Calculated properties

scattering in proportion to the density of states in r2SCAN with spin-orbit coupling gives FeSbSe (P21/c) (temperature: 300, doping: 20) an n-type Seebeck coefficient S (n = 10²⁰ cm⁻³, T = 300 K, scattering rate ∝ DOS) of -308 μV K⁻¹ and a S (p = 10²⁰ cm⁻³, T = 300 K, τ⁻¹ ∝ DOS) of 139 μV K⁻¹.
scattering in proportion to the density of states in r2SCAN with spin-orbit coupling gives ZnBa₂Sb₂ (No. 72) (temperature: 300, doping: 20) an n-type Seebeck coefficient S (n = 10²⁰ cm⁻³, T = 300 K, scattering rate ∝ DOS) of -117 μV K⁻¹ and a S (p = 10²⁰ cm⁻³, T = 300 K, τ⁻¹ ∝ DOS) of 60 μV K⁻¹.
scattering in proportion to the density of states in r2SCAN with spin-orbit coupling gives Zr2Ni2GaSb (I-42d) (temperature: 300, doping: 20) an n-type Seebeck coefficient S (n = 10²⁰ cm⁻³, T = 300 K, scattering rate ∝ DOS) of -144 μV K⁻¹ and a S (p = 10²⁰ cm⁻³, T = 300 K, τ⁻¹ ∝ DOS) of 248 μV K⁻¹.